Relaxed structures from a DFT study of interstitial O near the interface of amorphous La2O3 on amorphous SiO2

They can include metastable forms and reference structures, such as a clean host or a free molecule. Learned potentials proposed many of the starting structures, and made any amorphous part.

A periodic cell (La36O125Si35, net moment 2 μB), relaxed in r2SCAN:
196
Lattice="11 0 0 0 11 0 0 0 26.0342" pbc="T T T"
Si 1.411 3.948 0.022
O 4.577 5.829 0.031
La 4.869 10.492 0.035
O 5.774 8.135 0.29
O 0.971 8.255 0.429
La 1.381 0.953 0.516
O 7.44 10.951 0.625
La 8.747 3.035 0.661
O 10.013 0.509 0.814
O 0.136 3.353 0.83
La 10.349 6.466 0.806
O 2.75 3.43 0.861
O 3.031 10.518 1.16
La 2.813 7.004 1.384
O 6.082 3.263 1.508
O 8.766 5.055 2.107
La 7.254 8.972 2.37
O 5.416 10.548 2.425
O 0.885 6.048 2.575
O 9.532 8.39 2.596
O 8.681 2.11 2.757
La 6.473 5.288 2.776
O 4.1 5.682 2.953
O 1.399 1.027 3.065
La 6.476 1.514 3.248
La 10.07 0.039 3.259
La 2.76 3.78 3.35
O 2.719 8.28 3.401
La 3.201 10.599 3.52
O 6.408 7.489 3.982
La 9.716 3.949 4.09
O 4.241 2.179 4.22
La 0.208 7.575 4.178
O 7.915 10.411 4.274
O 7.024 3.938 4.527
O 1.039 3.647 4.851
O 0.284 9.842 4.922
O 10.049 1.697 5.005
La 4.018 7.142 4.958
O 5.933 1.197 5.607
O 3.613 4.887 5.611
O 10.034 5.779 5.591
La 1.161 1.457 5.798
La 7.396 8.626 5.989
O 2.916 10.681 5.99
O 1.819 7.348 6.092
La 5.371 3.535 6.196
La 8.399 1.092 6.402
La 1.435 5.101 6.763
O 5.247 8.254 6.78
La 1.238 9.384 7.081
O 10.451 0.264 7.616
O 8.608 3.115 7.553
O 7.341 10.399 7.557
O 1.456 2.769 7.725
La 8.788 5.643 7.724
O 8.835 7.977 7.699
La 4.785 10.561 7.651
O 6.265 5.019 8.009
O 5.04 2.077 8.235
O 10.891 5.24 8.574
O 2.722 9.967 8.654
O 2.892 5.368 8.836
La 4.817 6.802 9.043
La 9.234 9.862 9.119
La 10.514 2.827 9.174
La 6.978 3.016 9.311
La 3.132 2.912 9.381
O 5.15 9.134 9.755
O 8.832 1.373 10.022
O 8.565 4.562 10.111
La 1.177 6.05 10.446
O 0.102 8.598 10.425
O 1.119 3.641 10.708
O 2.626 1.208 10.929
La 2.82 9.809 10.888
O 6.117 6.562 11.071
O 3.192 7.264 11.087
O 8.455 9.817 11.35
O 4.153 3.783 11.509
O 6.492 2.365 11.586
La 6.34 8.847 11.671
La 8.034 5.352 12.139
La 8.489 1.12 12.229
Si 5.356 3.151 12.421
O 4.821 10.526 12.442
La 1.974 2.577 12.602
O 10.641 6.244 12.632
La 10.267 8.739 12.587
La 4.239 6.087 12.791
O 0.037 1.367 12.992
O 1.946 5.077 13.102
O 1.538 9.608 13.052
O 8.888 3.339 13.167
O 5.992 4.428 13.175
O 8.165 7.61 13.284
O 4.579 2.07 13.402
Si 4.685 0.457 13.734
Si 0.584 5.61 13.8
O 5.68 7.673 13.859
O 9.461 10.642 13.961
O 3.244 0.2 14.44
Si 10.58 0.706 14.417
Si 2.02 10.117 14.499
O 10.821 4.406 14.601
Si 7.139 7.729 14.553
O 5.989 0.286 14.703
Si 9.49 3.446 14.659
O 0.974 6.788 14.891
O 9.928 1.983 15.239
O 0.809 10.966 15.207
O 2.548 8.83 15.343
O 7.358 9.129 15.339
O 3.538 6.28 15.427
O 8.316 4.076 15.59
O 7.489 6.558 15.618
Si 2.251 7.298 15.761
Si 6.63 10.43 15.941
O 5.711 4.758 16.144
Si 7.301 5.117 16.311
Si 4.23 5.25 16.566
O 7.711 0.331 16.735
O 3.228 3.98 16.668
O 5.418 9.98 16.913
O 2.06 7.262 17.355
O 1.084 2.605 17.595
O 7.725 5.135 17.881
O 4.329 6.11 17.928
Si 8.276 1.087 18.049
Si 2.493 3.332 17.99
O 9.894 1.196 18.067
O 7.618 2.561 18.177
O 3.51 2.175 18.519
Si 3.222 7.171 18.513
Si 5.189 9.633 18.48
Si 10.847 2.4 18.626
O 3.984 8.594 18.643
O 9.899 3.724 18.671
Si 8.296 3.914 18.788
O 2.171 4.495 19.005
O 6.6 9.038 19.071
O 4.84 0.006 19.26
O 7.841 0.31 19.392
Si 3.829 1.165 19.734
O 2.588 6.767 19.907
Si 7.619 9.861 20.031
O 0.42 2.046 20.109
O 2.481 0.446 20.272
O 7.873 4.117 20.331
O 9.077 9.195 20.291
Si 2.12 5.29 20.551
O 0.57 4.765 20.728
O 4.505 2.02 20.942
O 3.52 4.532 21.046
Si 1.162 0.962 21.058
O 0.107 10.761 21.234
O 0.318 8.15 21.314
Si 10.29 9.385 21.373
O 6.804 10.054 21.416
Si 4.398 3.431 21.74
Si 7.497 3.903 21.872
O 5.891 3.945 22.072
O 1.765 6.008 22.129
O 2.844 8.355 22.309
O 8.055 2.47 22.446
Si 1.405 7.535 22.364
O 1.703 1.539 22.496
O 8.097 5.109 22.764
O 9.546 9.464 22.807
Si 6.331 10.138 22.919
O 3.742 3.135 23.221
O 4.782 9.8 23.243
O 6.449 0.628 23.532
Si 3.869 8.477 23.516
Si 7.595 1.75 23.824
Si 2.539 2.14 23.752
O 7.179 9.096 23.822
O 4.892 7.273 23.857
O 0.843 7.896 23.86
Si 8.762 8.766 23.997
O 8.992 7.188 24.111
Si 8.301 5.715 24.237
O 8.82 0.974 24.593
O 1.493 3.033 24.654
O 3.362 1.269 24.859
O 6.991 2.812 24.855
O 3.075 8.75 24.936
O 0.983 10.431 24.867
O 6.861 5.965 24.991
Si 1.361 8.911 25.043
O 9.234 4.911 25.238
Si 5.547 6.881 25.313
O 9.187 9.393 25.428
La 4.875 3.561 25.626
O 1.403 5.528 25.887
Si 8.863 10.932 25.891

A periodic cell (La36O125Si35, charge -2), relaxed in r2SCAN:
196
Lattice="11 0 0 0 11 0 0 0 26.0342" pbc="T T T"
Si 1.384 3.792 0.117
La 4.87 10.379 0.063
O 0.96 8.07 0.222
O 5.673 8.025 0.298
La 1.314 0.734 0.457
O 7.385 10.747 0.577
La 8.705 2.909 0.81
O 9.95 0.333 0.859
O 0.122 3.148 0.905
O 2.746 3.268 0.904
La 10.323 6.388 0.92
O 2.987 10.284 1.1
La 2.798 7.004 1.409
O 6.121 3.236 1.565
O 8.802 4.912 2.23
La 7.233 8.949 2.494
O 5.368 10.536 2.453
O 0.895 6.072 2.619
O 9.518 8.25 2.598
La 6.479 5.271 2.825
O 1.269 0.815 2.906
O 8.602 1.982 2.892
O 4.111 5.683 2.933
La 10.051 10.989 3.347
La 2.725 3.776 3.383
O 2.707 8.241 3.438
La 6.348 1.482 3.493
La 3.117 10.58 3.512
O 4.062 2.135 4.096
O 6.395 7.445 4.053
La 9.63 3.851 4.273
La 0.192 7.519 4.275
O 7.871 10.239 4.365
O 6.974 3.995 4.584
O 1.004 3.577 4.949
La 4.018 7.107 4.993
O 0.294 9.768 4.995
O 10.101 1.597 5.096
O 3.586 4.866 5.612
O 10.014 5.75 5.657
O 6.296 1.38 5.839
La 1.194 1.452 5.952
O 2.989 10.645 5.973
La 7.411 8.532 6.115
O 1.828 7.305 6.152
La 5.348 3.472 6.262
La 8.468 1.006 6.584
La 1.459 5.063 6.848
O 5.24 8.189 6.858
La 1.339 9.381 7.138
O 8.744 3.106 7.612
O 10.597 0.106 7.738
O 7.377 10.272 7.677
La 4.871 10.588 7.693
La 8.819 5.596 7.823
O 8.893 7.917 7.814
O 1.439 2.756 7.852
O 6.304 4.955 8.051
O 4.986 2.043 8.337
O 10.931 5.257 8.663
O 2.775 10.187 8.698
O 2.948 5.359 8.86
La 4.854 6.805 9.105
La 9.344 9.779 9.227
La 6.987 2.982 9.329
La 10.514 2.875 9.396
La 3.133 2.904 9.523
O 5.173 9.181 9.783
O 8.734 1.356 10.06
O 8.617 4.475 10.171
La 1.243 6.132 10.496
O 0.178 8.606 10.48
O 1.159 3.731 10.804
La 2.937 9.897 10.921
O 6.28 6.62 11.015
O 2.611 1.284 11.123
O 3.269 7.335 11.073
O 8.546 9.822 11.481
O 6.444 2.538 11.626
O 4.046 3.831 11.681
La 6.424 8.854 11.681
La 8.007 5.393 12.169
La 8.37 1.141 12.279
O 5.021 10.678 12.363
Si 5.311 3.256 12.538
O 10.598 6.268 12.496
O 10.758 1.673 12.734
La 1.944 2.726 12.743
La 10.375 8.769 12.711
La 4.173 6.262 13.003
O 1.65 9.796 13.03
O 1.915 5.262 13.131
O 8.666 3.41 13.306
O 5.928 4.544 13.282
O 4.625 2.092 13.524
O 8.341 7.576 13.48
Si 4.869 0.474 13.742
Si 0.505 5.751 13.75
O 5.848 7.816 13.838
O 9.739 10.709 14.024
Si 10.663 0.994 14.224
O 10.824 4.46 14.467
Si 2.066 10.394 14.465
O 6.289 0.337 14.579
O 3.608 10.903 14.579
O 1.207 0.779 14.718
Si 9.478 3.558 14.682
O 3.222 7.36 14.728
Si 7.232 7.767 14.659
O 0.624 7.009 14.812
O 9.971 2.104 15.205
O 7.484 9.158 15.48
Si 1.94 7.711 15.566
O 1.651 9.327 15.603
O 8.539 4.247 15.787
O 7.351 6.583 15.768
Si 6.856 10.57 15.92
O 5.939 4.432 16.392
Si 7.395 5.143 16.485
O 7.983 0.475 16.644
O 3.178 4.075 16.642
O 5.619 10.373 16.938
O 2.067 7.304 17.143
Si 4.581 4.718 17.238
O 4.525 6.346 17.351
O 1.15 2.882 17.661
Si 8.452 1.186 18.02
O 10.053 1.343 18.13
Si 2.712 3.39 18.138
O 7.834 5.238 18.062
Si 3.408 7.275 18.058
O 7.76 2.638 18.197
O 4.047 8.746 18.241
Si 5.256 9.778 18.396
O 3.209 1.836 18.469
Si 10.992 2.564 18.709
O 4.39 4.013 18.659
O 9.978 3.834 18.929
Si 8.37 3.965 18.917
O 6.611 9.088 19.029
O 7.928 0.328 19.286
O 2.014 4.317 19.382
O 4.825 10.97 19.402
O 3.048 6.742 19.537
Si 3.695 1.065 19.769
Si 7.666 9.902 19.957
O 0.535 2.112 20.194
O 9.105 9.193 20.213
O 2.435 0.27 20.434
Si 2.591 5.433 20.37
O 7.862 4.053 20.45
O 4.259 2.101 20.902
Si 1.133 0.943 21.129
O 0.454 8.309 21.11
O 3.803 4.821 21.256
Si 10.29 9.404 21.317
O 10.944 10.866 21.295
O 6.93 10.13 21.379
O 1.497 5.968 21.483
Si 4.39 3.437 21.79
Si 7.51 3.753 21.977
Si 1.427 7.464 22.095
O 2.977 8.009 22.135
O 5.919 3.693 22.208
O 8.102 2.328 22.523
O 1.658 1.489 22.574
O 9.585 9.224 22.753
O 8.076 4.957 22.888
Si 6.358 10.056 22.852
O 4.807 9.64 23.025
O 3.642 3.159 23.23
Si 3.935 8.312 23.38
O 6.418 0.507 23.566
O 0.91 7.69 23.621
O 7.193 8.983 23.732
Si 2.525 2.093 23.796
O 4.975 7.154 23.811
Si 7.587 1.611 23.889
Si 8.76 8.619 23.965
O 8.964 7.044 24.145
Si 8.274 5.583 24.355
O 8.816 0.81 24.608
O 1.452 2.92 24.719
O 3.074 8.631 24.736
O 0.953 10.243 24.704
Si 1.365 8.726 24.847
O 3.384 1.2 24.852
O 6.986 2.657 24.934
O 6.837 5.851 25.109
Si 5.495 6.766 25.323
O 9.204 4.794 25.363
O 9.189 9.254 25.386
La 4.867 3.445 25.739
Si 8.828 10.766 25.899
O 1.358 5.37 25.997
O 4.458 5.729 25.991

A periodic cell (La36O125Si35, charge -1, net moment 1 μB), relaxed in r2SCAN:
196
Lattice="11 0 0 0 11 0 0 0 26.0342" pbc="T T T"
O 4.523 5.724 -0.003
La 4.891 10.363 0.035
Si 1.425 3.785 0.154
O 5.745 8.023 0.297
O 0.992 8.052 0.251
La 1.368 0.723 0.472
O 7.436 10.787 0.624
La 8.763 2.909 0.744
O 10.014 0.324 0.849
O 2.786 3.267 0.948
La 10.355 6.369 0.898
O 0.157 3.175 0.959
O 3.024 10.282 1.112
La 2.82 6.946 1.413
O 6.119 3.189 1.569
O 8.79 4.93 2.188
La 7.263 8.895 2.437
O 5.401 10.501 2.418
O 0.905 5.986 2.641
O 9.546 8.252 2.605
O 8.691 1.986 2.823
La 6.505 5.203 2.858
O 1.36 0.811 2.986
O 4.122 5.625 2.965
La 6.474 1.422 3.341
La 10.091 10.963 3.335
La 2.784 3.733 3.425
O 2.707 8.206 3.441
La 3.182 10.521 3.53
O 6.417 7.414 4.039
La 9.739 3.851 4.177
O 4.245 2.118 4.266
La 0.202 7.487 4.272
O 7.878 10.314 4.279
O 7.052 3.846 4.588
O 1.071 3.534 4.941
La 4.025 7.096 5.009
O 0.211 9.721 5.046
O 10.084 1.613 5.076
O 3.628 4.836 5.627
O 10.059 5.706 5.637
O 5.936 1.139 5.692
La 1.16 1.399 5.993
O 2.897 10.602 5.966
La 7.395 8.602 6.072
O 1.838 7.294 6.169
La 5.382 3.501 6.276
La 8.452 1.077 6.539
O 5.227 8.237 6.812
La 1.459 5.037 6.861
La 1.258 9.326 7.167
O 8.642 3.104 7.612
O 7.338 10.372 7.598
O 10.459 0.21 7.679
La 4.791 10.578 7.67
La 8.805 5.615 7.797
O 8.844 7.956 7.768
O 1.41 2.747 7.866
O 6.293 4.998 8.019
O 5.012 2.078 8.284
O 10.912 5.26 8.64
O 2.684 10.22 8.681
O 2.933 5.345 8.856
La 4.831 6.815 9.116
La 9.275 9.828 9.223
La 10.48 2.888 9.411
La 6.959 3.022 9.379
La 3.118 2.893 9.523
O 5.128 9.192 9.759
O 8.7 1.385 10.08
O 8.602 4.515 10.157
O 0.126 8.673 10.419
La 1.23 6.121 10.498
O 1.143 3.732 10.789
La 2.894 9.91 10.916
O 6.247 6.63 11.007
O 2.591 1.289 11.114
O 3.234 7.34 11.055
O 8.497 9.835 11.46
O 6.414 2.53 11.649
O 4.024 3.83 11.673
La 6.382 8.867 11.688
La 7.983 5.418 12.183
La 8.335 1.15 12.307
O 4.99 10.689 12.362
Si 5.279 3.26 12.55
O 10.583 6.291 12.487
O 10.741 1.68 12.718
La 1.921 2.735 12.749
La 10.347 8.788 12.686
La 4.147 6.271 13.013
O 1.626 9.798 13.019
O 1.892 5.274 13.107
O 8.648 3.428 13.289
O 5.9 4.554 13.28
O 4.585 2.098 13.532
O 8.317 7.597 13.461
Si 4.842 0.48 13.747
Si 0.486 5.763 13.743
O 5.831 7.817 13.833
O 9.722 10.713 14.002
Si 10.646 0.998 14.208
O 10.813 4.458 14.439
Si 2.042 10.393 14.46
O 6.266 0.347 14.578
O 3.585 10.896 14.579
O 1.189 0.785 14.7
Si 9.462 3.566 14.668
O 3.195 7.372 14.72
Si 7.217 7.779 14.656
O 0.605 7.006 14.817
O 9.944 2.106 15.183
O 7.467 9.173 15.465
Si 1.917 7.717 15.571
O 1.615 9.331 15.594
O 8.528 4.26 15.772
O 7.35 6.592 15.755
Si 6.841 10.581 15.922
O 5.93 4.45 16.387
Si 7.388 5.154 16.481
O 7.977 0.479 16.639
O 3.172 4.088 16.648
O 5.611 10.377 16.944
O 2.06 7.32 17.146
Si 4.575 4.734 17.241
O 4.516 6.362 17.35
O 1.149 2.895 17.669
Si 8.453 1.189 18.015
O 10.054 1.352 18.121
Si 2.71 3.402 18.146
O 7.832 5.242 18.056
Si 3.401 7.288 18.064
O 7.756 2.64 18.186
O 4.041 8.759 18.256
Si 5.254 9.787 18.406
O 3.211 1.849 18.482
Si 10.989 2.572 18.713
O 4.389 4.031 18.663
O 9.969 3.836 18.939
Si 8.361 3.965 18.912
O 6.611 9.097 19.038
O 7.941 0.329 19.285
O 2.015 4.32 19.399
O 4.832 10.985 19.41
O 3.04 6.751 19.543
Si 3.704 1.081 19.779
Si 7.671 9.909 19.962
O 0.533 2.118 20.199
O 9.106 9.195 20.237
O 7.834 4.043 20.441
Si 2.595 5.439 20.378
O 2.448 0.287 20.455
O 4.273 2.115 20.916
Si 1.137 0.955 21.134
O 0.463 8.314 21.137
O 3.814 4.836 21.265
Si 10.3 9.413 21.328
O 10.953 10.873 21.302
O 6.931 10.146 21.386
O 1.505 5.97 21.501
Si 4.397 3.451 21.8
Si 7.511 3.749 21.972
Si 1.437 7.463 22.113
O 5.922 3.704 22.247
O 2.991 8.002 22.16
O 8.1 2.318 22.516
O 1.651 1.502 22.591
O 9.61 9.249 22.778
O 8.108 4.949 22.873
Si 6.371 10.047 22.858
O 4.823 9.628 23.06
O 3.64 3.172 23.243
Si 3.955 8.291 23.399
O 6.438 0.489 23.599
O 0.928 7.686 23.647
O 7.209 8.966 23.728
Si 2.533 2.093 23.803
O 4.997 7.134 23.83
Si 7.602 1.605 23.887
Si 8.778 8.62 23.969
O 8.997 7.046 24.143
Si 8.314 5.58 24.332
O 8.838 0.824 24.623
O 0.992 10.231 24.746
O 1.473 2.9 24.767
O 3.104 8.605 24.766
O 3.407 1.201 24.855
O 7.009 2.659 24.931
Si 1.395 8.711 24.873
O 6.882 5.833 25.103
O 9.261 4.792 25.331
Si 5.548 6.756 25.332
O 9.184 9.252 25.403
La 4.892 3.443 25.703
Si 8.864 10.773 25.91
O 1.411 5.363 26.005

A periodic cell (La36O125Si35, charge -2), relaxed in r2SCAN:
196
Lattice="11 0 0 0 11 0 0 0 26.0342" pbc="T T T"
Si 1.411 3.812 0.037
La 4.82 10.428 0.025
O 4.451 5.813 0.057
O 0.881 8.115 0.249
O 5.681 8.089 0.342
La 1.298 0.765 0.483
O 7.337 10.876 0.541
La 8.653 2.957 0.743
La 10.405 6.27 0.746
O 9.884 0.5 0.782
O 0.083 3.294 0.808
O 2.719 3.263 0.896
O 2.947 10.224 1.139
La 2.79 7.197 1.389
O 6.056 3.346 1.561
O 8.799 5.009 2.145
O 5.342 10.655 2.443
O 0.906 6.147 2.544
La 7.215 9.089 2.463
La 6.454 5.417 2.728
O 9.495 8.559 2.72
O 1.252 0.875 2.929
O 8.55 2.085 2.862
O 4.106 5.84 2.942
La 10.004 0.052 3.293
La 2.733 3.942 3.308
La 6.291 1.634 3.434
O 2.646 8.334 3.457
La 3.135 10.643 3.488
O 6.381 7.579 4.023
O 3.96 2.235 4.128
La 9.605 3.959 4.195
La 0.179 7.631 4.192
O 7.834 10.381 4.404
O 6.914 4.161 4.517
O 0.99 3.73 4.828
O 10.121 1.719 5.032
La 4.008 7.217 4.985
O 0.258 9.889 4.987
O 3.574 4.997 5.604
O 9.985 5.838 5.618
La 1.268 1.56 5.71
O 6.317 1.552 5.768
O 3.012 10.688 5.981
O 1.789 7.404 6.123
La 7.428 8.589 6.062
La 5.341 3.586 6.221
La 8.452 1.045 6.446
La 1.437 5.161 6.76
O 5.273 8.229 6.875
La 1.297 9.488 7.094
O 8.737 3.144 7.572
O 7.378 10.353 7.64
O 1.541 2.804 7.672
La 4.858 10.599 7.706
O 10.595 0.275 7.778
La 8.816 5.652 7.794
O 8.888 7.976 7.793
O 6.283 5.011 8.055
O 5.035 2.067 8.312
O 10.93 5.244 8.606
O 2.791 10.058 8.694
O 2.929 5.413 8.848
La 10.593 2.772 9.131
La 4.853 6.844 9.067
La 9.316 9.865 9.175
La 7.037 2.997 9.289
La 3.169 2.952 9.397
O 5.176 9.211 9.812
O 8.878 1.409 10.051
O 8.553 4.595 10.134
La 1.207 6.072 10.459
O 0.146 8.607 10.492
O 1.154 3.654 10.712
La 2.903 9.869 10.918
O 2.679 1.251 10.973
O 6.166 6.647 11.095
O 3.235 7.302 11.1
O 8.532 9.876 11.408
O 4.176 3.828 11.526
O 6.514 2.384 11.572
La 6.407 8.92 11.706
La 8.082 5.423 12.148
La 8.542 1.191 12.264
Si 5.4 3.195 12.41
O 4.936 10.605 12.524
La 2.017 2.632 12.623
O 10.624 6.276 12.612
La 10.327 8.794 12.651
La 4.293 6.144 12.793
O 0.064 1.456 13.019
O 6.053 4.486 13.119
O 1.944 5.144 13.072
O 1.608 9.713 13.076
O 8.888 3.409 13.222
O 8.202 7.712 13.338
O 4.637 2.143 13.435
Si 4.784 0.541 13.814
Si 0.584 5.668 13.779
O 5.71 7.767 13.876
O 9.527 10.712 14.001
O 3.338 0.253 14.505
Si 10.627 0.796 14.456
Si 2.087 10.206 14.531
O 10.839 4.484 14.617
Si 7.161 7.843 14.597
Si 9.504 3.528 14.712
O 6.083 0.432 14.796
O 0.957 6.897 14.825
O 0.881 0.077 15.223
O 9.961 2.065 15.268
O 3.49 6.3 15.323
O 2.561 8.89 15.367
O 7.377 9.239 15.394
O 8.344 4.191 15.639
O 7.485 6.658 15.65
Si 2.246 7.345 15.719
O 5.689 4.812 15.916
Si 6.755 10.585 16.045
Si 7.239 5.196 16.284
Si 4.229 5.263 16.44
O 3.273 3.966 16.564
O 7.902 0.442 16.792
O 5.517 10.163 17.011
O 2.073 7.237 17.308
O 4.406 6.175 17.75
O 1.106 2.95 17.808
O 7.416 5.211 17.887
Si 2.675 3.286 17.961
Si 8.429 1.289 18.134
O 3.496 1.887 18.23
O 7.494 2.635 18.202
O 9.957 1.665 18.319
Si 3.275 7.137 18.439
Si 5.198 9.661 18.521
O 9.663 4.095 18.638
O 4.018 8.571 18.571
Si 8.087 4.029 18.791
Si 10.974 3.144 19.025
O 3.025 4.288 19.132
O 6.604 9.078 19.123
O 7.874 0.39 19.38
O 4.735 10.915 19.424
Si 3.692 1.125 19.642
O 0.676 4.507 19.794
O 2.64 6.626 19.794
Si 7.646 9.953 20.013
O 2.288 0.518 20.18
O 9.082 9.238 20.233
O 0.273 2.224 20.402
O 7.689 4.18 20.359
Si 2.051 5.13 20.369
O 4.314 2.1 20.791
Si 1.046 1.031 21.101
O 0.42 8.336 21.136
Si 10.271 9.429 21.334
O 10.955 10.871 21.342
O 6.884 10.155 21.434
O 3.092 4.449 21.506
O 1.251 5.93 21.721
Si 4.211 3.381 21.774
Si 7.28 3.915 21.875
O 5.677 4.02 22.006
Si 1.327 7.435 22.146
O 2.89 7.995 22.203
O 7.787 2.458 22.447
O 1.746 1.393 22.553
O 7.892 5.077 22.829
O 9.512 9.261 22.755
Si 6.277 10.083 22.884
O 4.73 9.649 23.067
O 3.858 2.846 23.305
Si 3.854 8.316 23.419
O 6.3 0.542 23.599
O 0.798 7.789 23.668
Si 7.437 1.7 23.837
Si 2.567 1.964 23.806
O 7.123 9.031 23.784
O 4.923 7.188 23.875
Si 8.702 8.678 23.977
O 8.893 7.101 24.207
Si 8.191 5.629 24.303
O 8.714 0.927 24.524
O 1.528 2.904 24.673
O 3.007 8.651 24.79
O 0.901 10.31 24.772
O 3.304 1.062 24.948
O 6.879 2.729 24.925
Si 1.291 8.784 24.87
O 9.155 4.774 25.229
O 6.795 5.875 25.152
Si 5.478 6.827 25.372
O 9.142 9.369 25.373
La 4.814 3.55 25.702
Si 8.768 10.891 25.829
O 1.446 5.393 25.894

A periodic cell (La36O125Si35, charge -1, net moment 1 μB), relaxed in r2SCAN:
196
Lattice="11 0 0 0 11 0 0 0 26.0342" pbc="T T T"
O 4.635 5.772 0.036
La 4.933 10.464 0.034
Si 1.38 3.892 0.077
O 5.745 8.12 0.276
O 0.989 8.197 0.318
La 1.366 0.859 0.456
O 7.448 10.799 0.563
O 10.001 0.431 0.8
La 8.756 2.998 0.752
O 2.764 3.348 0.809
La 10.35 6.461 0.87
O 0.149 3.326 0.97
O 3.052 10.453 1.079
La 2.837 7.044 1.372
O 6.07 3.276 1.512
O 8.789 4.996 2.156
O 5.413 10.585 2.421
La 7.26 8.997 2.459
O 0.917 6.125 2.566
O 9.542 8.319 2.552
La 6.446 5.332 2.717
O 8.605 2.048 2.826
O 1.311 0.911 2.935
O 4.095 5.732 2.927
La 10.061 0.038 3.269
La 2.717 3.825 3.293
La 6.348 1.582 3.393
O 2.738 8.302 3.383
La 3.172 10.62 3.472
O 6.389 7.497 4.008
O 4.028 2.185 4.091
La 9.624 3.917 4.191
La 0.2 7.575 4.204
O 7.934 10.261 4.37
O 6.929 4.061 4.494
O 0.99 3.668 4.842
O 0.31 9.842 4.916
O 10.118 1.657 5.018
La 4.015 7.14 4.958
O 3.571 4.914 5.597
O 9.995 5.793 5.614
O 6.331 1.448 5.731
La 1.255 1.504 5.74
O 3.004 10.678 5.975
O 1.805 7.349 6.084
La 7.414 8.522 6.064
La 5.332 3.486 6.177
La 8.462 0.979 6.444
La 1.436 5.109 6.757
O 5.255 8.172 6.851
La 1.293 9.428 7.065
O 8.731 3.087 7.56
O 7.361 10.289 7.628
O 10.583 0.173 7.743
O 1.506 2.76 7.697
La 4.849 10.536 7.695
La 8.802 5.595 7.777
O 8.875 7.916 7.788
O 6.267 4.948 8.043
O 5.003 2.01 8.285
O 10.909 5.205 8.598
O 2.783 9.935 8.666
O 2.896 5.382 8.847
La 4.828 6.785 9.053
La 10.563 2.75 9.155
La 9.287 9.801 9.173
La 7.009 2.95 9.256
La 3.153 2.926 9.387
O 5.168 9.12 9.794
O 8.843 1.344 10.035
O 8.548 4.526 10.132
La 1.156 6.05 10.454
O 0.101 8.556 10.499
O 1.117 3.643 10.723
O 2.607 1.211 10.927
La 2.825 9.803 10.892
O 6.123 6.571 11.107
O 3.181 7.263 11.125
O 8.467 9.805 11.414
O 4.12 3.809 11.532
O 6.478 2.406 11.556
La 6.343 8.843 11.708
La 8.018 5.351 12.138
La 8.477 1.141 12.239
Si 5.348 3.178 12.41
O 4.811 10.541 12.427
La 1.955 2.577 12.594
O 10.619 6.257 12.629
La 10.254 8.742 12.655
La 4.215 6.094 12.816
O 10.977 1.412 12.984
O 1.524 9.679 13.045
O 5.972 4.448 13.182
O 1.898 5.063 13.171
O 8.78 3.357 13.254
O 4.587 2.085 13.392
O 8.151 7.604 13.398
Si 4.701 0.476 13.716
Si 0.529 5.628 13.825
O 5.645 7.702 13.896
O 9.445 10.677 14.009
Si 10.558 0.76 14.43
O 3.273 0.222 14.451
Si 2.019 10.178 14.488
O 6.039 0.301 14.642
O 10.701 4.494 14.646
Si 7.087 7.731 14.633
Si 9.41 3.489 14.733
O 0.918 6.844 14.892
O 0.821 0.045 15.191
O 9.928 2.035 15.257
O 2.527 8.871 15.315
O 3.478 6.308 15.409
O 7.292 9.126 15.451
O 8.245 4.078 15.715
O 7.358 6.547 15.712
Si 2.212 7.347 15.734
Si 6.658 10.521 15.943
O 5.585 4.709 16.158
Si 7.173 5.096 16.396
Si 4.163 5.336 16.608
O 7.773 0.431 16.675
O 3.021 4.266 16.953
O 5.427 10.256 16.962
O 2.08 7.371 17.345
O 0.577 3.877 17.771
O 4.447 6.372 17.826
Si 8.273 1.225 18.003
O 9.844 1.538 17.98
O 1.341 2.034 18
O 7.484 5.132 17.994
O 7.402 2.577 18.215
Si 2.297 3.408 18.181
Si 3.325 7.399 18.406
Si 5.184 9.891 18.517
O 3.672 2.503 18.593
O 3.947 8.863 18.601
Si 10.772 2.7 18.707
Si 7.972 3.911 18.965
O 6.55 9.19 19.103
O 9.547 3.783 19.154
O 7.978 0.35 19.325
O 4.842 0.223 19.364
O 2.152 4.29 19.6
Si 3.836 1.434 19.769
O 2.8 6.858 19.806
Si 7.67 9.948 20.007
O 2.442 0.746 20.235
O 0.215 2.253 20.264
O 9.09 9.194 20.254
O 7.312 4.059 20.456
Si 2.577 5.462 20.585
Si 1.07 1.119 21.023
O 4.458 2.244 21.057
O 0.125 10.802 21.106
O 3.988 4.969 21.229
O 0.387 8.199 21.202
Si 10.333 9.425 21.299
O 6.926 10.225 21.417
O 1.536 5.9 21.777
Si 4.405 3.59 21.939
Si 7.373 3.814 22.041
Si 1.391 7.46 22.239
O 2.924 8.065 22.232
O 1.574 1.57 22.517
O 7.99 2.366 22.49
O 5.846 3.831 22.632
O 8.142 5.006 22.805
O 9.641 9.432 22.759
Si 6.365 10.089 22.887
O 4.818 9.659 23.069
O 3.406 3.389 23.21
Si 3.925 8.351 23.444
O 6.401 0.525 23.644
O 0.884 7.771 23.747
O 7.241 9.009 23.713
Si 2.405 2.196 23.751
O 4.954 7.176 23.845
Si 7.59 1.633 23.888
Si 8.829 8.703 23.917
O 9.072 7.123 23.985
Si 8.369 5.678 24.255
O 8.848 0.828 24.542
O 1.312 2.946 24.723
O 0.998 10.344 24.746
O 3.359 1.337 24.751
O 3.094 8.686 24.816
Si 1.385 8.829 24.93
O 7.048 2.673 24.969
O 6.956 5.993 25.033
O 9.282 4.88 25.274
Si 5.59 6.838 25.324
O 9.235 9.291 25.37
La 4.891 3.493 25.622
O 1.409 5.468 25.915
Si 8.881 10.818 25.861
